First-principles data

PBEsol gives the band of the Hf-Cl stretch of Cl bonded to Hf (one mode per cell) at the reacting site after the step HfCl3* → HfCl2* + Cl* (earlier: HfCl4 dissociates at its bond to Cl) on adsorbate-free ($\bar{1}$11) face of monoclinic-phase ZrO$_2$ (A$_{cell}$ = 1.3 nm²) (remark: such values missed their lab check in r2SCAN+rVV10; the product may have lower forms; less sure, as it couples to atoms that were held) a ν̃_harm of 384 cm^-1.